| Formula | Space group | Case | Functional | Average nearest-neighbor distance [Å] | Separation of the film's two opposite outermost atomic planes [Å] | Smallest interatomic separation [Å] |
|---|---|---|---|---|---|---|
| AgCuAl | C2/m | (100) surface, 6.6 Å film | DFT-PBEsol | 2.693 | 4.618 | 2.690 |